Simulation summary

Q: What does r2SCAN+rVV10 give for the reaction GeH4(g) + H* → GeH3* + H2(g) (exchange with a surface group; the molecule's Ge atom gives one of its own H atoms to the leaving group, and takes the surface's) at a surface Sn atom next to Ge on Ge(001)-(2×1)-H surface (periodic surface cell, 2.56 nm²)?
A: The Ge-Sn distance at the transition state (a bond that the reaction forms) is 4.16 Å, the Ge-H distance at the transition state (a bond that the reaction forms) is 2.94 Å, the H-H distance at the transition state (a bond that the reaction forms) is 1.27 Å, the Ge-H distance at the transition state (a bond that the reaction breaks, shorter of two) is 1.56 Å, the Ge-H distance at the transition state (a bond that the reaction breaks, longer of two) is 1.70 Å and the Sn-H distance at the transition state (a bond that the reaction breaks) is 1.72 Å.